Simulation summary

## YAg(SO₄)₂ (R3̄)
r2SCAN results
conduction-band effective mass: 0.75 m₀

## cobalt fluoride hydroxide (R3m)
r2SCAN+U+rVV10 results
conduction-band effective mass: 0.78 m₀

## Rb2TeOF4 (Cmcm)
r2SCAN results
conduction-band effective mass: 2.00 m₀

## Ra₂AsCl (R3̄m)
r2SCAN+rVV10 results
conduction-band effective mass: 0.47 m₀

## YPS (Pnma)
r2SCAN results
conduction-band effective mass: 0.32 m₀

## Ba₃Y₄O₉ (R32)
r2SCAN results
conduction-band effective mass: 1.10 m₀

## CaSn₂S₅ (Pmmn)
r2SCAN+rVV10 results
conduction-band effective mass: 0.36 m₀

## Rb₂Zn₃Se₄ (Ibam)
r2SCAN+rVV10 results
conduction-band effective mass: 0.22 m₀

## Rb₂PaI₆ (Fm3̄m)
r2SCAN+rVV10 results
conduction-band effective mass: 7.70 m₀

## SrAl₂Ge₂O₈ (P3̄)
r2SCAN results
conduction-band effective mass: 0.45 m₀

## MnAlCm₃S₇ (P6₃)
r2SCAN results
conduction-band effective mass: 5.40 m₀

## Cs2Mo5O16 (C2/c)
r2SCAN results
conduction-band effective mass: 9.20 m₀

## MgAu₂F₁₂ (C2/c)
r2SCAN results
conduction-band effective mass: 4.60 m₀

## LiTlThSe3 (Cmcm)
r2SCAN+rVV10 results
conduction-band effective mass: 0.82 m₀

## Fr₄TlF₅ (I4)
r2SCAN results
conduction-band effective mass: 1.40 m₀

## K4NaF5 (R-3m)
r2SCAN results
conduction-band effective mass: 0.56 m₀